Simulation summary

Mo on Al's site in a stack of amorphous Al2O3 between Mo(110) electrodes with 6.2 more O per nm² (1.9 Å from the electrode's outer plane at interface 1, at a site bonded to 5 O, 8.9×10¹³ per cm²) was studied in r²SCAN (remark: one site in one model; includes another atom's leaving its site), where its number of electrons donated to the metal gate by the defect, Bader partitioning equals -0.27, its shortest bond length of the Mo atom, to O equals 2.03 Å and its q_B(Mo), the net Bader charge equals 1.27 e. Within r2SCAN+rVV10, polar orthorhombic (Pca21) Hf0.5Zr0.5O2 with Bi on 18.8% of the cation sites and compensating vacancies on 4.69% of the O sites (fully relaxed, single Hf13Zr13Bi6O61 SQS) (remark: not checked against measurements; uncertain, as one strain is very soft) is found to have a bulk modulus K (VRH) of 187 GPa and a G_H of 73 GPa. Within rev-vdW-DF2, CH3O* → HCHO* + H* on Ru(10-15) (remark: not checked against measurements) is found to have a reaction energy at infinite separation of the adsorbed species of -0.09 eV. the wet chemical oxidation of the Ge-Si bond in SiGe (cluster model GeHF2-SiH3) by aqueous H2O2 (1 M etchant, 3 extra explicit solvent waters, competing path to the lowest found, oxidation in multiple steps) was studied in ωB97M-V/C-PCM//B3LYP-D4 (remark: this method missed its lab check; rough, as a constrained structure stands in for a saddle; ωB97M-V's barriers for Ge and SiGe are far above those from measured etch rates), where its ΔG‡ at 25 °C (maximum rise in G from the reactants or any prior minimum) equals 95.1 kJ/mol. Within PBEsol (partly with r2SCAN force constants) + T-matrix, Sb on Al's site in α-Al2O3 (R-3c) (charge +2) (remark: not checked against measurements; the defect's scattering is probably a little low; a weak resonance can come from the cell's size) is found to have a phonon frequency at the scattering resonance of 4.7 THz. The etch step (*O)3Si(CH3) + HF(g) + NH3(g) → (*O)3SiF + CH4(g) + NH3(g) (HF replacing CH3, with NH3 as the proton's relay) on amorphous SiO2 with a surface Si-CH3 density of 4.1 nm⁻² (at the Si atom initially coordinated to three O at 1.61, 1.64 and 1.66 Å and one C at 1.84 Å, breaking the 1.84 Å bond, 1.45 nm² supercell) was studied in RPBE//r2SCAN+rVV10 (remark: r2SCAN+rVV10 missed its lab check on barriers; a higher saddle may lie on the way; may include the release of crowding strain; one patch of a glass that a learned potential made; one site of one small amorphous model; the saddle covers only a later part of the step; the saddle covers only part of the step), where its reverse activation energy relative to the adsorbed products equals 2.92 eV. the gas-phase dissociation SiH3(iBu) → SiH3 + iBu was studied in ωB97M-V//ωB97X-D3(BJ) (remark: not checked against measurements), where its BDE(0 K) equals 3.66 eV. Within ωB97M-V/SMD//B3LYP-D4 with 12 explicit outer waters plus a DLPNO-CCSD(T) correction found without them, the aqueous equilibrium [Zn(H2O)6]²⁺ + C3H6NO3⁻ ⇌ [Zn(C3H6NO3)(H2O)4]⁺ + 2 H2O (ligand, in any protonation state: L-serinate) (remark: the same calculation in ωB97M-V/SMD missed its lab check; the method's mean absolute error on like measurements is 2.3 log units) is found to have a log10 of the association constant at 25 °C of 8.6. An In atom (bonded to 5 O; 2.88 Å from the defect) at interstitial H (charge -1; as a hydroxyl; nearest metals Ga at 2.4 Å, Ga at 2.5 Å, Zn at 2.6 Å, Zn at 2.7 Å and In at 2.8 Å) in amorphous InGaZnO_x (In/Ga/Zn molar ratio 1/3/2) was studied in HSE06 on r2SCAN geometries (remark: such values missed their lab check, which had only other elements; a learned potential made the glass; metals trap two of the electrons, and in HSE06 such forms are almost never as stable as charge +1), where its ¹¹⁵In quadrupole coupling C_Q (eQV_zz/h) equals 88 MHz. Within PBE0-D3(BJ), the gas-phase reaction ReCp(CO)2(PF3) → ReCp(CO)(PF3) + CO is found to have a R(Re-C_LG) in the reactant, LG = leaving group of 1.906 Å, a total bond order to the leaving ligand (Wiberg-Mayer analysis) of 1.17, a relaxed force constant of the cleaved bond, before cleavage of 398 N/m, a QTAIM charge of the leaving ligand in the reactant of -0.32 e and a vertical bond dissociation energy, electronic energy only of 349 kJ/mol. Within HSE, the complex formed by substitutional aluminum on the gallium site and a missing gallium atom in gallium(III) nitride (lowest-energy state along the hop path) (remark: a rival form or path lies close; not checked against measurements) is found to have a lowest principal elastic dipole moment at charge -3 and E_F = E_v (positive sign: defect expands the lattice) of 2.2 eV, an intermediate principal double-force moment of the defect (elastic dipole, positive = expansive), charge -3, Fermi level at the top of the valence band of 2.4 eV and a largest elastic dipole eigenvalue at charge -3, Fermi energy at the valence-band maximum (positive if the lattice expands) of 7.0 eV. The complex formed by substitutional phosphorus on the silicon site and a hydrogen interstitial in β-silicon nitride (charge 0, Cs symmetry, local vibrational mode: the 2nd highest of 3) was studied in r²SCAN (remark: may lie within the host's longitudinal optical band), where its squared amplitude of the normalised mass-weighted eigenvector on one N atom at a distance of 1.00 Å from the defect H equals 0.45, its mode kinetic energy fraction on the defect H equals 0.39, its fractional contribution of a nearby silicon atom to the kinetic energy of the mode (greater of 2 such contributions) equals 0.03, its modal KE fraction (nearby Si, lower value of 2) equals 0.03 and its angle of the mode eigenvector to the crystallographic c axis at the defect's hydrogen atom equals 90 °. Within r2SCAN+rVV10, a free-standing (110) slab of monoclinic (P21/c) Hf0.5Zr0.5O2 with 8 cation layers (clean slab, biaxial strain ε = -1.5%, Hf planes alternating with Zr planes) (remark: not checked against measurements) is found to have a ⟨M–O⟩ bond length of 2-coordinated O at the lower-vacuum-level termination of 1.98 Å, an average Bader charge of O bonded to 2 cations at the surface with the lower vacuum level of -1.24 e, a ⟨M–O⟩ bond length of 3-coordinated O at the lower-vacuum-level termination of 2.10 Å and an average Bader charge of O bonded to 3 cations at the surface with the lower vacuum level of -1.31 e. A C atom (in C6H18N3Zr; bonded to 3 H and N; one of 6 alike) of the adsorbed product of the step Si-H* + Zr(NMe2)4 → Si-Zr(NMe2)3* + HNMe2 on (2×1)-reconstructed Si0.5Ge0.5(100) with each dimer atom capped by a single H (θ = 0.82 nm⁻²) was studied in PBEsol ΔSCF on r2SCAN+rVV10 geometries (remark: its lab check passed, but had no case like this; one random arrangement of the alloy; the product may have lower forms), where its E_B(C 1s) (adsorbate-free surface E_vac = 0, calibrated to one experimental line) equals 290.85 eV. C–C bond scission (C2* → 2 C*) on the Al–Sc-terminated (111) surface of Al3Sc was studied in r2SCAN+rVV10//rev-vdW-DF2 (remark: the same calculation in rev-vdW-DF2 missed its lab check; the surface itself rearranges), where its forward activation barrier from the adsorbed reactant equals 1.42 eV. Within r2SCAN-D4/SMD//B3LYP-D4, silicon–bromine bond cleavage by HF in aqueous media on a halogen-etched silicon surface modeled as a Si(SiH3)3–Br cluster (no further explicit waters, etchant at 1 mol/L, direct path with no adduct) (remark: this method missed its lab check; the change with temperature is unreliable) is found to have a log10 of the reaction rate per bond in 1/s from the Eyring equation at 80 °C with 1 M etchant of -9.3. A nitrogen interstitial in zinc(II) oxide (charge +1, spin 1, about Cs symmetry, nucleus: Zn with 4 O at 1.91 to 2.11 Å, 2.81 Å from the atom with the most spin) was studied in HSE, where its eQV_zz/h (⁶⁷Zn) equals 44.9 MHz, its electric field gradient asymmetry parameter equals 0.12, its local spin population from Voronoi analysis equals 0.011 electrons, its N_s↑ − N_s↓ in the atom's PAW sphere equals 0.001 electrons, its p-orbital spin population in the atom's PAW sphere equals 0.005 electrons and its d contribution to the site's PAW-sphere spin magnetisation equals 0.006 electrons. Within RPBE at r2SCAN's lattice, interstitial N next to interstitial N in diamond cubic Si (Fd-3m) (charge 0, C2h symmetry) is found to have an average N–Si bond length (3 bonds) for the second of the defect's two N atoms (64-site supercell, single k-point) of 1.751 Å and a mean N–Si distance (one N of the defect pair to 3 Si neighbours, 64-site cell, 1 k-point) of 1.751 Å. Within HSE, Ta5B6 (Cmmm) (r2SCAN cell and atomic positions, with b > c > a) is found to have a Sharvin conductance per unit area through the (111) plane of 0.567 ×10¹⁵ S/m². Within r2SCAN+rVV10, a vacuum-separated ZrO2 (001) slab containing 4 cation planes and constructed from the non-centrosymmetric orthorhombic structure (space group Pca2_1) (polar axis [001], substitutions of 2 F for one O, 2 per side per 27 Å², surfaces named by the polarization before relaxation) (remark: not checked against measurements; the film left that phase as it relaxed, and what it became depends on the search) is found to have an avg. cation Bader charge, cation layer no. 1 from positive polar face of 2.78 e, an avg. cation Bader charge, cation layer no. 2 from positive polar face of 2.68 e, an avg. cation Bader charge, cation layer no. 3 from positive polar face of 2.68 e and an avg. cation Bader charge, cation layer no. 4 from positive polar face of 2.78 e. An Al atom (bonded to 3 Cl, and to 3 Cu of the surface) of intact adsorbed AlCl3 on bare Cu(111) (coverage 1.14 per nm²) was studied in r2SCAN ΔSCF on r2SCAN+rVV10 geometries (remark: not checked against measurements), where its ΔE_B(Al 2p3/2) relative to Al bound to 3 Cl in AlCl3(g), with the adsorbate-free work function φ added to the Fermi-referenced E_B equals -3.89 eV, its initial-state (IS) shift of the Al 2p3/2 core-electron binding energy from that of Al attached to 3 Cl in gaseous AlCl3, corrected by adding the adsorbate-free surface's work function equals -0.91 eV and its screening contribution ΔE_scr to the Al 2p3/2 XPS shift from Al with 3 Cl nearest neighbours in AlCl3 vapour, after adding the surface's pre-adsorption work function equals -2.98 eV. PbTiO3 perovskite (biaxially strained (001) film, ε = 0%, Amm2 structure, pseudocubic axes a_pc ≤ b_pc) was studied in GGA-PBEsol (remark: not checked against measurements; the cell is polar, so this may be a frozen ferroelectric's response), where its ionic polarisation using formal charges equals 45.7 μC/cm². TiCl2* dissociation into TiCl* and Cl* on the Si-terminated C49-TiSi2(021) surface (a < c < b) was studied in harmonic transition-state theory on optB88-vdW//rev-vdW-DF2 (remark: the same calculation in rev-vdW-DF2 missed its lab check on barriers), where its log10 of the forward rate coefficient in s⁻¹ at 200 °C equals 9.9, its log10 of the forward rate coefficient in s⁻¹ at 300 °C equals 10.4, its log10 of the forward rate coefficient in s⁻¹ at 400 °C equals 10.7 and its log10 of the reverse rate constant in s⁻¹ at 300 °C, per site at unit coverages equals 7.8. Within r²SCAN, an O atom (bonded to 2 In and 2 Zn at 2.00 to 2.26 Å) in amorphous In-Ga-Zn oxide (In:Ga:Zn = 3:1:2) (defect-free, quenched sample 4) (remark: such values missed their lab check; a learned potential made the glass) is found to have a ¹⁷O quadrupole coupling constant (C_Q) of 2.47 MHz and a quadrupolar asymmetry parameter η_Q of 0.51. Within optB88-vdW//rev-vdW-DF2, SiCl adsorbed on δ-Ni2Si(100) (b < a < c setting) with Ni termination (remark: the same calculation in rev-vdW-DF2 missed its lab check) is found to have a formation energy (gas-phase references: SiH4, HCl, H2) of -1.66 eV. NF3 adsorbed on bare Pt(111) (coverage 0.94 per nm², reacted: split into NF (on Pt) and 2 × F (on Pt), 2 F-N bonds opened) was studied in vdW-DF2 (remark: the same calculation in r2SCAN+rVV10 missed its lab check; other products may be lower), where its reactive adsorption energy relative to the gas-phase molecule (negative = exothermic) equals -2.00 eV. Within r2SCAN+rVV10//rev-vdW-DF2, the dissociation of adsorbed Al(C2H5)F2 into adsorbed AlF2 and C2H5 on the Al-terminated Al3Ta(110) surface (remark: this method puts whole depositions too far uphill) is found to have a reaction energy at infinite separation of the adsorbed species of 0.94 eV. Within r²SCAN, interstitial F in non-crystalline In-Zn oxide of metal ratio In:Zn = 1:1 (fluorine incorporated as fluoride, bridging indium (2.15 Å) and zinc (2.22 Å), defect charge -1) (remark: a learned potential made the glass) is found to have a largest harmonic vibrational wavenumber with only the defect atoms free to move of 350 cm⁻¹ and a Bader charge on that F atom of -0.81 e. Mg at the Σ3 (111)[1-10] STGB of Mo (bcc) (substitutional solute on the Mo site, 1.45 atoms nm⁻²) was studied in LAK + Landauer transport (remark: the same calculation in r2SCAN missed its lab check on pure metals' clean boundaries; may not be converged), where its excess specific resistance relative to the clean boundary equals 0.027 fΩ m², its areal resistance equals 0.834 fΩ m², its electron reflection coefficient R (mean) equals 49.2 % and its areal Landauer conductance equals 0.5898 ×10¹⁵ S/m². Within ωB97M-V/SMD//B3LYP-D4 with 12 explicit outer waters plus a DLPNO-CCSD(T) correction found without them, HF binding to [TiO(H2O)5]²⁺ in water (giving [TiF(OH)(H2O)4]²⁺ + H2O) (remark: not checked against measurements, and ωB97M-V/SMD's mean absolute error on binding constants is 1.8 log units; a structure keeps a stray imaginary mode) is found to have a log_10 K (25 °C) of -2.9. wurtzite-type GaN with magnesium substituted on 16.7% and niobium on 8.33% of the cation sites (fully relaxed, single Ga36Mg8Nb4N48 SQS, single domain) was studied in HSE (remark: the same calculation in r2SCAN+rVV10 missed its lab check), where its d33 equals 4.5 pm/V, its d31 equals -1.9 pm/V, its d15 equals -2.9 pm/V and its effective piezoelectric coefficient d33,f of a clamped film along c equals 3.28 pm/V. Within ωB97M-V//ωB97X-D3(BJ), dissociative electron attachment to gas-phase HfF2(NH2) yielding HfF(NH2)⁻ + F (remark: not checked against measurements) is found to have a thermochemical threshold E_th(0 K) of 6.30 eV.